First-principles data

According to PET-OMAD-S (machine-learned potential), an Au_{Pt} center in ZrTi2PtSi4 (zirconium titanium platinum silicide) (Pm) (substitution level 1/4) has a substitution energy of 1.3 eV.
At the N12-SX level, the (11-20) surface of layered LiRhO2 (R-3m) (9.1 Å film) shows an electron affinity of 3.7 eV.
At the rev-vdW-DF2 level, a neutral Ru vacancy (8-fold site) in TiTaRu2 (Cmmm) (24-atom cell, from the pure elements) (remark: doubtful: it includes the strain energy of another functional's geometry) shows a formation energy of 1.8 eV.
According to r2SCAN, a Sc_{Zr} center in intermetallic ZrCo2Al (Fm-3m) (substitution level 1/8) has a density of states within about 0.4 eV of the Fermi level of 0.446 states/eV per atom, a spin polarisation near the Fermi level of 54.16 %, a net spin moment of the cell of 7.003 μB and a largest spin moment on one atom of 0.741 μB.
According to AM05, the (100) face of intermetallic Ba4Sr4Ca5 (I4/m) (d_slab = 22.2 Å) (remark: doubtful: it includes the strain energy of another functional's geometry) has a surface energy of 0.6 J/m².
At the PBEsol level, a Nb_{Zr} center in intermetallic Ca3ZrPd4 (P4/mmm) (substitution level 1/4) shows a density of states within about 0.4 eV of the Fermi level of 0.510 states/eV per atom.
At the r2SCAN level, the (10-11) surface of Hf6Zn7 (R-3m) (8.8 Å film) shows a surface energy of 2.0 J/m².
At the GAM level, Te substituting for Se in MnFe3Se4 (P-42m) (1 in 16) shows a density of states within about 0.4 eV of the Fermi level of 0.827 states/eV per atom, a spin polarisation near the Fermi level of 25.20 %, a net spin moment of the cell of 0.676 μB and a largest spin moment on one atom of 3.188 μB.
At the r2SCAN level, a neutral v_{Rb} center (site 1 of 2) in Rb2ThSnS4 (rubidium thorium tin sulfide) (P2/m) (supercell size: 32 atoms, reference: pure elements) shows a formation energy of 2.7 eV.
According to mBEEF, a neutral Ba interstitial in Ba2Sr6Au (Fm-3m) (36-atom cell, from the pure elements) (remark: doubtful: it includes the strain energy of another functional's geometry) has a formation energy of 1.9 eV.
At the HSE12s level, the (110) face of intermetallic Y5RuIr4 (P4/mmm) (d_slab = 9.6 Å) shows a computed band gap of 0.0 eV.
At the PBEsol level, the (001) face of UB2C (Pmma) (d_slab = 12.2 Å) shows a density of states within about 0.2 eV of the Fermi level of 1.190 states/eV per atom.